Pd2Si (space group P-62m), Mn substituting for Si (site 1 of 2), 11.1% Mn / r2SCAN / lattice constant a 6.474 Å / lattice constant c 3.554 Å / mean distance from the doped site to its 9 nearest neighbours 2.569 Å / change in volume per atom 1.618 %
CrMn3S6 (space group R-3, #148) / PBEsol / lattice constant a 5.675 Å / lattice constant c 15.96 Å
Mg4IrCu (space group I422, #97), silver at the magnesium position, 1 of 32 replaced / r2SCAN / lattice constant a 6.329 Å / lattice constant c 5.367 Å / mean distance from the doped site to its 15 nearest neighbours 3.115 Å / change in volume per atom -0.324 %
β-Ba2TiO4, erbium at the titanium position, 1 of 4 replaced / PBEsol / lattice constant a 6.079 Å / lattice constant b 7.570 Å / lattice constant c 12.12 Å / mean distance from the doped site to its 4 nearest neighbours 2.071 Å / change in volume per atom 0.840 %